Simulation summary

formula & space group & system & method & remark & V$_{rel}$ (q = +2, E$_F$ = VBM) [Å3] & V$_{rel}$ (q = +2, E$_F$ = CBM) [Å3] \\
\hline
monoclinic hafnium oxide & P2$_1$/c, monoclinic & defect pair of an In atom occupying a Hf lattice site and an O monovacancy (InHf–VO), in its lowest form at each charge & HSE06 & not checked against measurements & 2.7 & 2.8 \\